Simulation summary

Compound  Case  Functional  Result
the second transition state in the aqueous cleavage of the B-O bond of B(OH)F-OSi(OH)3 (a cluster model of borosilicate glass) by HF2⁻ with NH4⁺  3 further explicit waters, etchant at 1 mol/L, its parts already together, associative path; at this point: H transfer  B3LYP-D4/C-PCM  length of the B–O bond to the leaving group 1.526 angstrom; imaginary frequency magnitude 568 cm-1
first intermediate in the aqueous cleavage of the B-O bond of B(OH)2-OSi(OH)3 (a cluster model of borosilicate glass) by OH⁻  2 further explicit waters, etchant at 1 mol/L, associative path; at this point: adduct  B3LYP-D4/C-PCM  length of the B–O bond to the leaving group 1.431 angstrom
the second transition state in the aqueous cleavage of the B-O bond of B(OH)2-OSi(OH)3 (a cluster model of borosilicate glass) by F⁻  no further explicit waters, etchant at 1 mol/L, associative path; at this point: B-O breaks  B3LYP-D4/C-PCM  length of the B–O bond to the leaving group 2.506 angstrom; imaginary frequency magnitude 90 cm-1